Calculated properties

When an O atom (bonded to 3 In; 2.85 Å from the defect) at an O vacancy holding one H (charge +1; as H on metal; the missing O was bonded to 2 In and 2 Zn; nearest metals Zn at 1.7 Å, In at 2.0 Å, In at 2.6 Å, Zn at 2.8 Å and Zn at 3.0 Å) in amorphous indium gallium zinc oxide with an atomic ratio of In:Ga:Zn = 5:1:6 is calculated with LAK on r²SCAN geometries (remark: such values missed their lab check; a learned potential made the glass), the oxygen-17 quadrupolar coupling C_Q is 4.23 MHz.

We ran HSE06 on r²SCAN geometries on an O atom (bonded to 1 In and 2 Ga; 3.89 Å from the defect) at interstitial H (charge +1; as a hydroxyl; nearest metals In at 2.7 Å, In at 2.7 Å, In at 2.8 Å, Ga at 3.0 Å and Ga at 3.4 Å) in amorphous indium-gallium oxide (1:1 In:Ga) (remark: such values missed their lab check; a learned potential made the glass) and found that its oxygen-17 quadrupolar coupling C_Q is 5.28 MHz.

When an O atom (bonded to 3 In and 1 Zn at 2.00 to 2.55 Å) in amorphous In-Zn oxide (In:Zn = 2:1) (defect-free, quenched sample 7) is calculated with r²SCAN (remark: such values missed their lab check; a learned potential made the glass), the oxygen-17 quadrupolar coupling C_Q is 2.75 MHz and the asymmetry parameter η of the electric field gradient tensor is 0.30.

When an O atom (bonded to 2 In and 1 Ga at 1.83 to 2.26 Å) in amorphous indium-gallium oxide (2:1 In:Ga) (defect-free, quenched sample 7) is calculated with HSE06 on r²SCAN geometries (remark: such values missed their lab check; a learned potential made the glass), the oxygen-17 quadrupolar coupling C_Q is 4.21 MHz.

When an O atom (bonded to 2 In and 2 Zn; 3.24 Å from the defect) at an O vacancy holding one H (charge +1; as H on metal; the missing O was bonded to 4 Zn; nearest metals Zn at 1.9 Å, Zn at 1.9 Å, Zn at 2.0 Å, Zn at 2.5 Å and Zn at 3.5 Å) in amorphous indium-zinc oxide (1:2 In:Zn) is calculated with r²SCAN (remark: such values missed their lab check; a learned potential made the glass; the sign means little, as η is near 1), the oxygen-17 quadrupolar coupling C_Q is 1.74 MHz and the asymmetry parameter η of the electric field gradient tensor is 0.96.

When an O atom (bonded to 4 Zn at 1.91 to 2.09 Å) in amorphous indium-zinc oxide (1:5 In:Zn) (defect-free, quenched sample 3) is calculated with r²SCAN (remark: such values missed their lab check; a learned potential made the glass), the oxygen-17 quadrupolar coupling C_Q is 2.67 MHz and the asymmetry parameter η of the electric field gradient tensor is 0.60.

When an O atom (bonded to 3 In and 1 Zn at 1.93 to 2.30 Å) in amorphous indium-zinc oxide (5:1 In:Zn) (defect-free, quenched sample 4) is calculated with HSE06 on r²SCAN geometries (remark: such values missed their lab check; a learned potential made the glass), the oxygen-17 quadrupolar coupling C_Q is 4.05 MHz.

When an O atom (neighbours Ga at 1.84 Å (which has 4 O), Zn at 1.99 Å (4 O), Zn at 2.04 Å (4 O); 1.84 Å from the defect) at an O vacancy with one H 4.0 Å away (charge +1; as H on metal; the missing O was bonded to 1 In and 2 Zn; the metals nearest to the vacant site are Zn at 1.8 Å, In at 2.2 Å, Zn at 2.3 Å, In at 2.8 Å and Ga at 3.1 Å) in amorphous InGaZnO4 quenched at 270 K/ps is calculated with HSE06 on r²SCAN geometries (remark: such values missed their lab check; a learned potential made the glass; includes a lasting rearrangement of the glass; the sign means little, as η is near 1), the oxygen-17 quadrupolar coupling C_Q is 2.75 MHz and the asymmetry parameter η of the electric field gradient tensor is 0.92.

When an O atom (bonded to 1 In, 1 Ga and 2 Zn at 1.87 to 2.30 Å) in amorphous indium gallium zinc oxide with an atomic ratio of In:Ga:Zn = 3:1:1 (defect-free, quenched sample 8) is calculated with r²SCAN (remark: such values missed their lab check; a learned potential made the glass; the sign means little, as η is near 1), the oxygen-17 quadrupolar coupling C_Q is -1.89 MHz and the asymmetry parameter η of the electric field gradient tensor is 0.93.

We ran r²SCAN on an O atom (bonded to 3 In and 1 Ga; to 2 In and 1 Ga without the defect; 3.50 Å from the defect) at an O vacancy holding two H (charge 0; as two H on metals; the missing O was bonded to 3 In and 1 Ga; nearest metals In at 2.1 Å, Ga at 2.2 Å, In at 2.3 Å, In at 2.4 Å and In at 3.3 Å) in amorphous indium-gallium oxide (3:1 In:Ga) (remark: such values missed their lab check; a learned potential made the glass) and found that its oxygen-17 quadrupolar coupling C_Q is -3.62 MHz and its asymmetry parameter η of the electric field gradient tensor is 0.76.

We ran r²SCAN on an O atom (bonded to 1 In and 2 Ga; 3.29 Å from the defect) at an O vacancy holding one H (charge -1; as H on metal; the missing O was bonded to 2 In and 2 Ga; nearest metals Ga at 1.8 Å, In at 2.4 Å, Ga at 2.5 Å, In at 3.1 Å and In at 3.3 Å) in amorphous indium gallium zinc oxide with an atomic ratio of In:Ga:Zn = 2:3:1 (remark: such values missed their lab check; a learned potential made the glass; it may ionize in a larger cell; metals trap two of the electrons, and in HSE06 such forms are almost never as stable as charge +1) and found that its oxygen-17 quadrupolar coupling C_Q is 5.53 MHz and its asymmetry parameter η of the electric field gradient tensor is 0.77.

We ran LAK on r²SCAN geometries on an O atom (bonded to 3 In and 1 Zn; 2.54 Å from the defect) at an O vacancy holding one H (charge -1; as H on metal; the missing O was bonded to 2 In and 1 Ga; nearest metals Ga at 1.7 Å, In at 1.8 Å, In at 2.2 Å, Ga at 3.1 Å and Ga at 3.4 Å) in amorphous indium gallium zinc oxide with an atomic ratio of In:Ga:Zn = 3:2:1 (remark: such values missed their lab check; a learned potential made the glass; it may ionize in a larger cell; metals trap two of the electrons, and in HSE06 such forms are almost never as stable as charge +1) and found that its oxygen-17 quadrupolar coupling C_Q is -1.25 MHz.

When an O atom (bonded to 1 In and 2 Ga; to 1 In, 2 Ga and 1 Zn without the defect; 2.33 Å from the defect) at an O vacancy (charge 0; the missing O was bonded to 1 In and 2 Ga; nearest metals Ga at 1.4 Å, Ga at 1.5 Å, In at 3.3 Å, In at 3.4 Å and Ga at 3.5 Å) in amorphous indium gallium zinc oxide with an atomic ratio of In:Ga:Zn = 1:2:1 is calculated with r²SCAN (remark: such values missed their lab check; a learned potential made the glass; includes a lasting rearrangement of the glass), the oxygen-17 quadrupolar coupling C_Q is -3.26 MHz and the asymmetry parameter η of the electric field gradient tensor is 0.84.

When an O atom (bonded to 2 Ga and 1 Zn; 3.92 Å from the defect) at an O vacancy (charge +2; the missing O was bonded to 3 Ga; nearest metals Ga at 2.2 Å, Ga at 2.5 Å, Ga at 2.6 Å, Ga at 3.1 Å and Zn at 3.1 Å) in amorphous gallium-zinc oxide (5:1 Ga:Zn) is calculated with LAK on r²SCAN geometries (remark: such values missed their lab check; a learned potential made the glass; the sign means little, as η is near 1), the oxygen-17 quadrupolar coupling C_Q is 3.67 MHz.

We ran HSE06 on r²SCAN geometries on an O atom (bonded to 1 In and 2 Ga; 2.92 Å from the defect) at interstitial H (charge -1; as a hydroxyl; nearest metals In at 2.4 Å, Ga at 2.5 Å, In at 2.5 Å, In at 2.6 Å and Zn at 2.7 Å) in amorphous indium gallium zinc oxide with an atomic ratio of In:Ga:Zn = 4:1:1 (remark: such values missed their lab check; a learned potential made the glass; it may ionize in a larger cell; metals trap two of the electrons, and in HSE06 such forms are almost never as stable as charge +1; includes a lasting rearrangement of the glass) and found that its oxygen-17 quadrupolar coupling C_Q is 4.86 MHz.

We ran r²SCAN on an O atom (bonded to 2 Ga and 1 Zn; 3.80 Å from the defect) at interstitial H (charge -1; as a hydroxyl; nearest metals Zn at 2.3 Å, Zn at 2.3 Å, Zn at 2.6 Å, Zn at 2.7 Å and In at 2.8 Å) in amorphous indium gallium zinc oxide with an atomic ratio of In:Ga:Zn = 1:3:6 (remark: such values missed their lab check; a learned potential made the glass; metals trap two of the electrons, and in HSE06 such forms are almost never as stable as charge +1) and found that its oxygen-17 quadrupolar coupling C_Q is 5.23 MHz and its asymmetry parameter η of the electric field gradient tensor is 0.72.

When an O atom (bonded to 2 In, 1 Ga and 1 Zn at 1.88 to 2.61 Å) in amorphous indium gallium zinc oxide with an atomic ratio of In:Ga:Zn = 1:1:2 (defect-free, quenched sample 8) is calculated with r²SCAN (remark: such values missed their lab check; a learned potential made the glass), the oxygen-17 quadrupolar coupling C_Q is 3.07 MHz and the asymmetry parameter η of the electric field gradient tensor is 0.16.

When an O atom (neighbours Ga at 1.93 Å (which has 4 O), Ga at 1.99 Å (4 O), In at 2.19 Å (5 O), In at 2.36 Å (6 O); 2.33 Å from the defect) at an O vacancy holding one H (charge +1; as H on metal; the missing O was bonded to 1 In and 2 Ga; nearest metals Ga at 1.9 Å, Ga at 2.1 Å, In at 2.2 Å, Ga at 3.6 Å and Ga at 3.6 Å) in amorphous indium-gallium oxide (1:5 In:Ga) is calculated with r²SCAN (remark: such values missed their lab check; a learned potential made the glass), the oxygen-17 quadrupolar coupling C_Q is 3.34 MHz and the asymmetry parameter η of the electric field gradient tensor is 0.52.

We ran r²SCAN on an O atom (bonded to 2 In and 1 Ga at 1.89 to 2.16 Å) in amorphous In-Ga-Zn oxide (In:Ga:Zn = 1:4:1) (defect-free, quenched sample 4) (remark: such values missed their lab check; a learned potential made the glass) and found that its oxygen-17 quadrupolar coupling C_Q is 5.09 MHz and its asymmetry parameter η of the electric field gradient tensor is 0.70.

When an O atom (bonded to 2 In and 1 Zn at 1.97 to 2.10 Å) in amorphous indium gallium zinc oxide with an atomic ratio of In:Ga:Zn = 2:1:3 (defect-free, quenched sample 3) is calculated with HSE06 on r²SCAN geometries (remark: such values missed their lab check; a learned potential made the glass), the oxygen-17 quadrupolar coupling C_Q is 4.54 MHz.

We ran r²SCAN on an O atom (bonded to 3 Ga; 3.39 Å from the defect) at interstitial H (charge -1; as a hydroxyl; nearest metals Ga at 2.4 Å, Ga at 2.4 Å, Ga at 2.6 Å, Ga at 2.9 Å and Ga at 3.0 Å) in amorphous Ga-Zn oxide (Ga:Zn = 2:1) (remark: such values missed their lab check; a learned potential made the glass; metals trap two of the electrons; includes a lasting rearrangement of the glass) and found that its oxygen-17 quadrupolar coupling C_Q is 4.82 MHz and its asymmetry parameter η of the electric field gradient tensor is 0.58.

We ran HSE06 on r²SCAN geometries on an O atom (bonded to 4 Zn; 3.60 Å from the defect) at interstitial H (charge +1; as a hydroxyl; nearest metals Zn at 2.3 Å, Zn at 2.4 Å, Ga at 2.5 Å, Zn at 2.5 Å and Zn at 2.5 Å) in amorphous Ga-Zn oxide (Ga:Zn = 1:2) (remark: such values missed their lab check; a learned potential made the glass) and found that its oxygen-17 quadrupolar coupling C_Q is 1.37 MHz.

When an O atom (bonded to 1 Ga and 2 Zn; 3.18 Å from the defect) at an O vacancy holding one H (charge -1; as H on metal; the missing O was bonded to 5 Zn; nearest metals Zn at 2.0 Å, Zn at 2.0 Å, Zn at 2.2 Å, Zn at 2.4 Å and Zn at 2.5 Å) in amorphous gallium-zinc oxide (1:5 Ga:Zn) is calculated with r²SCAN (remark: such values missed their lab check; a learned potential made the glass; it may ionize in a larger cell; metals trap two of the electrons, and in HSE06 such forms are almost never as stable as charge +1), the oxygen-17 quadrupolar coupling C_Q is 4.52 MHz and the asymmetry parameter η of the electric field gradient tensor is 0.21.

When an O atom (bonded to 3 Ga at 1.81 to 2.04 Å) in amorphous indium-gallium oxide (1:2 In:Ga) (defect-free, quenched sample 5) is calculated with r²SCAN (remark: such values missed their lab check; a learned potential made the glass), the oxygen-17 quadrupolar coupling C_Q is 5.61 MHz and the asymmetry parameter η of the electric field gradient tensor is 0.63.

We ran r²SCAN on an O atom (bonded to 2 Ga and 1 Zn; 3.45 Å from the defect) at an O vacancy holding one H (charge -1; as H on metal; the missing O was bonded to 2 Ga and 1 Zn; nearest metals Ga at 1.5 Å, Ga at 1.7 Å, Zn at 2.3 Å, Ga at 3.2 Å and Ga at 3.3 Å) in amorphous indium gallium zinc oxide with an atomic ratio of In:Ga:Zn = 1:3:2 (remark: such values missed their lab check; a learned potential made the glass; metals trap two of the electrons, and in HSE06 such forms are almost never as stable as charge +1) and found that its oxygen-17 quadrupolar coupling C_Q is 4.19 MHz and its asymmetry parameter η of the electric field gradient tensor is 0.36.

We ran LAK on r²SCAN geometries on an O atom (neighbours Ga at 1.83 Å (which has 4 O), Ga at 1.85 Å (4 O), Zn at 2.01 Å (3 O); 3.2 Å from the defect) at an O vacancy holding one H (charge +1; as H on metal; the missing O was bonded to 2 Ga and 1 Zn; nearest metals Ga at 1.6 Å, Ga at 2.0 Å, Zn at 2.5 Å, Zn at 3.1 Å and Zn at 3.3 Å) in amorphous Ga-Zn oxide (Ga:Zn = 1:1) (remark: such values missed their lab check; a learned potential made the glass) and found that its oxygen-17 quadrupolar coupling C_Q is 5.50 MHz and its asymmetry parameter η of the electric field gradient tensor is 0.52.

We ran r²SCAN on an O atom (bonded to 4 In at 2.03 to 2.48 Å) in amorphous indium gallium zinc oxide with an atomic ratio of In:Ga:Zn = 10:1:1 (defect-free, quenched sample 6) (remark: such values missed their lab check; a learned potential made the glass) and found that its oxygen-17 quadrupolar coupling C_Q is 2.17 MHz and its asymmetry parameter η of the electric field gradient tensor is 0.39.

When an O atom (bonded to 1 In and 3 Zn; 3.09 Å from the defect) at an O vacancy (charge 0; the missing O was bonded to 1 In and 3 Zn; nearest metals Zn at 1.5 Å, Zn at 1.6 Å, Zn at 1.6 Å, In at 2.4 Å and Zn at 3.6 Å) in amorphous indium gallium zinc oxide with an atomic ratio of In:Ga:Zn = 1:1:4 is calculated with LAK on r²SCAN geometries (remark: such values missed their lab check; a learned potential made the glass), the oxygen-17 quadrupolar coupling C_Q is 1.22 MHz.

When an O atom (bonded to 2 In and 2 Zn; to 3 In and 1 Zn without the defect; 1.59 Å from the defect) at an O vacancy with one H 3.7 Å away (charge +1; as H on metal; the missing O was bonded to 3 In and 1 Zn; the metals nearest to the vacant site are Zn at 1.6 Å, In at 2.1 Å, In at 2.6 Å, Zn at 3.0 Å and In at 3.0 Å) in amorphous In-Ga-Zn oxide (In:Ga:Zn = 5:1:3) is calculated with r²SCAN (remark: such values missed their lab check; a learned potential made the glass), the oxygen-17 quadrupolar coupling C_Q is 4.14 MHz and the asymmetry parameter η of the electric field gradient tensor is 0.84.